* ZrO2(-111) (monoclinic), bare then modified, O ⟶ 2 Cl at 3.0 nm⁻², recoil ejection of ZrCl from the surface, outward-normal kick to the whole ZrCl group incl. shared ligands, 4 Zr-O, 1 Zr-Cl and 1 Cl-Zr bonds to the surface, Zr 2.35 Å below the highest atom, 1.33 nm² cell, 0 K, one trajectory, 21.91 eV recoil, departing fragment = kicked atoms plus ligands that stayed on them, minus any that broke away: r²SCAN molecular dynamics normal kinetic energy of the departing fragment at 9.17 fs 20.07 eV, normal kinetic energy of the departing fragment at 19.05 fs 16.82 eV, normal kinetic energy of the departing fragment at 29.54 fs 13.64 eV, normal kinetic energy of the departing fragment at 40.68 fs 10.65 eV, normal kinetic energy of the departing fragment at 54.04 fs 7.60 eV, normal kinetic energy of the departing fragment at 70.72 fs 5.50 eV
* gaseous SnH2(NH3), name: amminedihydridotin: binary-encounter-Bethe (BEB) theory on Hartree-Fock orbitals with an ωB97M-V threshold (remark: this method missed its lab check) total electron ionization (EI) cross-section maximum 8.93 Å²
* amorphous InGaZnO4, O atom (of a hydroxyl; neighbours Ga at 1.88 Å (which has 4 O), In at 2.23 Å (6 O); H at 0.992 Å; 0.99 Å from the defect) at interstitial H (charge +1; as a hydroxyl; nearest metals Ga at 2.5 Å, Ga at 2.5 Å, In at 2.8 Å, In at 2.8 Å and Ga at 3.2 Å): r²SCAN with half a core hole (remark: such values missed their lab check; a learned potential made the glass; includes a lasting rearrangement of the glass) O K-edge onset energy relative to that of the same atom in the defect-free cell 2.16 eV, defect-induced shift of the same atom's O K-edge absorption centroid 1.64 eV
* gaseous GaH(OEt), name: ethoxohydridogallium: binary-encounter-Bethe (BEB) theory on G0W0 levels//ωB97X-D3(BJ) (remark: not checked against measurements) electron energy E_max at peak ionization cross section 78 eV
* amorphous Ga-Zn mixed oxide with a molar Ga-to-Zn ratio of 1:2, Ga atom (bonded to 4 O; 3.48 Å from the defect) at interstitial H (charge +1; as a hydroxyl; nearest metals Ga at 2.5 Å, Zn at 2.6 Å, Zn at 2.7 Å, Ga at 2.8 Å and Zn at 3.0 Å): r2SCAN (remark: such values missed their lab check; a learned potential made the glass; includes a lasting rearrangement of the glass) ⁷¹Ga QCC (C_Q) 12.0 MHz, EFG asymmetry parameter η 0.43
* amorphous In-Zn mixed oxide with a molar In-to-Zn ratio of 5:1, O atom (bonded to 2 In and 1 Zn; 3.63 Å from the defect) at an O vacancy holding two H (charge 0; as two H on metals; the missing O was bonded to 3 In; nearest metals In at 2.0 Å, In at 2.3 Å, In at 2.5 Å, Zn at 2.9 Å and In at 3.4 Å): LAK on r²SCAN geometries (remark: such values missed their lab check; a learned potential made the glass) oxygen-17 quadrupolar coupling C_Q 3.30 MHz
* near-interface Si dangling-bond defect backed by one Si and two O in SiO2 on Si(111), 1.4 Å into the amorphous SiO2 from interface 1, total charge 0, reaction: Si• + HF → Si-F + H: LC-ωPBE (remark: one path at one site in one model; not checked against measurements) reaction energy ΔEr with non-interacting reactants and non-interacting products -0.76 eV
* single Co atom adsorbed on Ag(111) at a biaxial strain of −1.5%: PBEsol (remark: the same calculation in r2SCAN+rVV10 missed its lab check on metal adatoms) adatom binding energy relative to the free atom (negative = bound) -2.750 eV
* reaction Co(acac)3* → Co(CH3C(O)CHC(CH2)O)(acac)2* + H* on Si-terminated CoSi2(111) precovered with 6.1 Co per nm², 1.49 nm² cell, acac: acetylacetonate: harmonic transition-state theory on r²SCAN+rVV10//rev-vdW-DF2 (remark: the same calculation in rev-vdW-DF2 missed its lab check on clean surfaces' barriers; the barrier may be too high, as the path starts above the reactants' lowest state; may include the slab's own magnetism; may be too fast, as any rise to the separated fragments isn't counted) log10 of the reactive sticking probability at 300 °C 0.0
* the reaction O2* → 2 O* on Ru(10-15) precovered with 2.4 Me-amd per nm², 1.69 nm² cell, Me-amd: N,N'-dimethylacetamidinate: r²SCAN+rVV10//rev-vdW-DF2 (remark: the same calculation in rev-vdW-DF2 missed its lab check on clean surfaces' barriers; an adsorbed state may be short-lived; it may split as it lands) transition-state energy relative to the adsorbed reactant 0.03 eV
* cubic zinc selenide, Cr at the Zn position, μ_tot(q = +1) = 3 μB, μ_tot(q = 0) = 4 μB: r2SCAN (remark: such barriers missed their lab check, and real ones can be far lower) ΔEb for e⁻ capture (Marcus), initial charge state +1 1.10 eV, Marcus activation energy for hole capture by the defect in charge state 0 0.04 eV
* Al(C2H5)3 adsorbed on an aluminum-terminated RuAl(100) slab precovered with 5.6 chlorine atoms per nm², supercell area of 1.07 nm²: r²SCAN+rVV10//rev-vdW-DF2 (remark: the same calculation in rev-vdW-DF2 missed its lab check on clean surfaces; the search may have missed a lower arrangement of the layer) adsorbate binding energy (negative = attractive) -1.97 eV